freestanding ZrO2 membrane with (101) faces and 6 cation layers, derived from the tetragonal P42/nmc polymorph, Miller indices referred to a 3.6 × 3.6 × 5.2 Å cell, 2 H2O adsorbed per 45 Å² surface cell on each side by r²SCAN+rVV10 (remark: this method missed its lab check) => surface energy σ (mean of both faces, relative to the crystal and free H2O at 0 K) 0.4 J/m^2, total-energy change on adsorption per H2O added to the pristine slab (negative if stabilizing) -1.464 eV
freestanding (101)-oriented Hf0.5Zr0.5O2 thin film 8 cation layers thick, cut from the ferroelectric orthorhombic Pca2_1 phase, c-axis polar, Hf and Zr planes alternating, in-plane biaxial strain of +1.5%, 1 × (OH⁻ on +P, H⁺ on −P) per 38 Å² cell by r²SCAN+rVV10 (remark: not checked against measurements) => surface energy σ (mean of both faces, relative to the equally strained crystal and free H2O at 0 K) 1.5 J/m^2, energy referenced to zero-strain bulk m-phase (P21/c) and free H2O at 0 K 496.0 meV per cation, energy of the equally strained parent crystal relative to the unstrained bulk monoclinic (P21/c) phase 55.9 meV per cation
titanium mononitride(153) surface (Fm-3m, #225), bulk-terminated steps on Ti-terminated (111) terraces, second most stable edge termination in PBEsol at chemical potentials midway between the elemental limits, lowest-coordinated atom Ti (CN = 2), stoichiometric by r²SCAN+rVV10 on rescaled PBEsol geometries (remark: not checked against measurements; run without spin, though a magnetic state lies lower) => surface energy σ (chemical potentials midway between the pure elements' limits) 4.2 J/m^2
tungsten(855) surface (Im-3m, #229), unreconstructed (211) vicinal by RPBE on rescaled PBEsol geometries (remark: not checked against measurements) => surface energy σ 3.4 J/m^2 [observed: W (Im-3m): mean surface energy 2.8 J/m² (crystal-vapor)]
freestanding Al2O3 thin film with (-201) surfaces and 6 cation layers derived from the bulk θ structure (C2/m), indices based on a 11.8 × 2.9 × 5.6 Å unit cell, 2×1 supercell, coverage of 2 H2O per 41 Å² on each side by r²SCAN on r²SCAN+rVV10 geometries (remark: the same calculation in r2SCAN+rVV10 missed its lab check) => surface energy σ (mean of both faces, relative to the crystal and free H2O at 0 K) -0.1 J/m^2, total-energy change on adsorption per H2O added to the pristine slab (negative if stabilizing) -1.936 eV
unsupported 5-cation-layer slab model of the (111) surface of cubic fluorite CeO2 (Fm-3m), 1 O per face in a 51 Å² surface unit cell, each replaced with 2 Cl by r²SCAN+rVV10 (remark: not checked against measurements) => surface energy σ (mean of both faces, relative to the crystal and free HCl and H2O at 0 K) 0.5 J/m^2, energy relative to the bulk cubic (fluorite, Fm-3m) phase and free HCl and H2O at 0 K 147.6 meV per cation, energy of the exchange reaction between the bare film and HCl, evolving H2O, per O replaced by 2 Cl (negative if exothermic) -1.883 eV, absolute value of the vacuum-level discontinuity across the film 0.00 eV, change in ionization potential relative to the bare film (from the bulk VBM, averaged over both surfaces) 1.42 eV
cobalt(20-21) surface (P63/mmc, #194), unreconstructed stepped surface, (10-11) terraces with closely spaced top two planes, edge termination second lowest in PBEsol energy, with 6-fold coordinated Co as its least coordinated atom by r²SCAN+rVV10 on rescaled PBEsol geometries (remark: not checked against measurements; a single point with large forces left, so relaxing it would change the energy) => surface energy σ 3.1 J/m^2 [observed: Co (Fm-3m): mean surface energy 2.282 J/m² (high temperature, near melting point)]
(001) slab in vacuum with 6 cation layers cleaved from bulk α-PbO2-type GeO2 (space group Pbcn), indices based on a 4.3 × 5.3 × 4.8 Å unit cell, 2×1 supercell, coverage of 5 H2O per 46 Å² on each side by r²SCAN+rVV10 (remark: this method missed its lab check) => surface energy σ (mean of both faces, relative to the crystal and free H2O at 0 K) -0.7 J/m^2, total-energy change on adsorption per H2O added to the pristine slab (negative if stabilizing) -1.389 eV